We ran r²SCAN+rVV10 on TmTlTe₂ (10-14) in R-3m, No. 166 (outermost layer Te, subsurface TlTm, from the bulk band edges) (remark: 4f levels left out) and found that its ionization potential is 4.01 eV.

When 2H delafossite copper(I) aluminate (21-30) (outermost layer CuO₂, subsurface 2 Al, from the bulk band edges) is calculated with r²SCAN, the ionization potential is 4.75 eV.